Task: estimate the r2SCAN result for the (100) surface of ZnAl2SiN4 [P21].
Answer: surface energy 2.24 J/m²

Q: What does r2SCAN+U give for RbFeF6(01-12) [R-3]?
A: The surface energy is 0.17 J/m².